Calculated properties

- RuNiGeSi in P21/m: PBE formation energy -0.4 eV/atom
- PdNi2 intermetallic in Immm: LAK net magnetic moment 0.7 μB/atom
- SnSSe in P3m1: PBE+D3(BJ) computed smallest direct gap 0.787 eV
- zinc metagermanate ilmenite, under 3 GPa: PBEsol change in volume -1.557 %
- gallium aluminum nitride (Ga5AlN6) in R3: PBE+D3(BJ) (remark: doubtful: it includes the strain energy of another functional's geometry) formation energy -0.6 eV/atom
- hafnium zirconium tin oxide (HfZrSn2O8) in P-4m2: PBEsol density 6.283 g/cm³, mean distance to the nearest neighbour 2.054 Å, lattice constant a 3.957 Å, lattice constant c 10.72 Å, mean distance from the Sn site to its 6 nearest neighbours 2.071 Å
- Ru3Co intermetallic in P-6m2: PBEsol (remark: doubtful) net magnetic moment 0.0 μB/atom
- iron cobalt nickel boride (FeCoNi2B2) in Fmm2: MACE-MPA-0 (machine-learned potential) formation energy -0.3 eV/atom
- TiTaRu2 in P4/mmm: r2SCAN+SOC (remark: doubtful: it includes the strain energy of another functional's geometry) formation energy -0.6 eV/atom
- lisitsynite (KBSi2O6), under uniaxial strain of -1.5% in the [001] direction: PET-OMat-S+D3(BJ) (machine-learned potential) energy relative to the unstrained cell 1.170 meV/atom, uniaxial stress, positive in tension -2.032 GPa
- In3Al3PAs5 in P3m1, -1.5% biaxial strain in the (0001) plane: LDA volume 24 Å³/atom
- lead hafnium ruthenium oxide (Pb2HfRuO6) in P4/mmm, under 6 GPa: PBE net magnetic moment 0.2 μB/atom
- In2Ga2N3As in Pmm2: GFN1-xTB (tight binding) volume 17 Å³/atom
- platinum antimonide (PtSb) in P63/mmc, fixed PtBi cell: MACE-MPA-0 (machine-learned potential) bulk modulus 76 GPa
- GeSi3O8 in C2, under uniaxial strain of -1.5% in the [010] direction: rigid-ion Morse (force field) volume 14 Å³/atom
- B2 ScCd: rev-vdW-DF2 formation energy -0.3 eV/atom